Y8Ge3AsTe3 (space group R-3m) | r2SCAN+rVV10 | field gradient Vzz (Ge) 1.63 ×10²¹ V/m² | field gradient's asymmetry (Ge) 0.08 | quadrupole coupling size (Ge) 7.74 MHz | highest NQR line (Ge) 1.29 MHz | field gradient Vzz (As) 1.06 ×10²¹ V/m² | field gradient's asymmetry (As) 0.00
LaFrTe4 (space group P4/nbm) | r2SCAN+rVV10 | mean Bader basin volume (Fr) 46.0 Å³ | mean Bader basin volume (La) 23.1 Å³ | mean Bader basin volume (Te) 41.7 Å³
AuLaBaSe3 (space group P21/m) | r2SCAN+rVV10 | elastic constant (C44) 19.9 GPa | elastic constant (C55) 16.4 GPa | elastic constant (C66) 34.9 GPa | elastic constant (C15) -2.6 GPa | elastic constant (C25) -0.5 GPa | elastic constant (C35) -2.0 GPa
Y2Au5Al8Si2 (space group Cmmm) | DFT-r2SCAN | elastic constant (C44) 60.9 GPa | elastic constant (C55) 42.5 GPa | elastic constant (C66) 61.2 GPa
ZnSr3Sb2O9 (space group P-3m1) | DFT-r2SCAN | calculated least direct gap slope with log volume -7.32 eV | hydrostatic bulk modulus 151 GPa
Al3RhNiCoZr3 (space group P-6) | DFT-r2SCAN (remark: metallic, and in good metals electrons carry most of the heat) | bulk over shear modulus 2.33 | longitudinal sound speed 5.96 km/s | transverse sound speed 3.11 km/s | mean sound speed 3.48 km/s | Debye temperature 410 K | minimum lattice thermal conductivity 1.1 W/(m K)
SrFe2IrO8 (space group P-1), iridium-193 Mössbauer spectra | DFT-r2SCAN | isomer shift against Ir metal (Ir) 0.62 mm/s
C24H20Br2N2O4 (space group P-1) | r2SCAN+rVV10 | bulk modulus 11 GPa
ordered BaGa1.5Al2.5 (space group P-4m2) | DFT-r2SCAN | electrons per atom (filled shells, Ba 5p) 5.9 | band centre from the Fermi level (filled shells, Ba 5p) -13.69 eV | electrons per atom (filled shells, Ga 4s) 1.1 | band centre from the Fermi level (filled shells, Ga 4s) -6.57 eV | electrons per atom (filled shells, Ga 4p) 2.4 | band centre from the Fermi level (filled shells, Ga 4p) -3.08 eV
AuMgF5 (space group P-1) | DFT-r2SCAN | formation energy -2.31 eV/atom
VSr2O4 (space group Pna21) | r2SCAN+U | electron mass (along b) 4.7 m_e | electron mass (along c) 30 m_e
Sn2Ga2SrBa2 (space group Immm) | DFT-r2SCAN | electrons per atom (filled shells, Ba 5p) 6.0 | band centre from the Fermi level (filled shells, Ba 5p) -14.26 eV | electrons per atom (filled shells, Ga 4s) 1.2 | band centre from the Fermi level (filled shells, Ga 4s) -6.75 eV | electrons per atom (filled shells, Ga 4p) 2.6 | band centre from the Fermi level (filled shells, Ga 4p) -2.71 eV